Computed values

crystal & space group & theory & electron effective mass m* [m0] \\
\hline
In$_{2}$Al$_{3}$P$_{2}$As$_{3}$ & Imm2, orthorhombic & PBEsol & 0.10 \\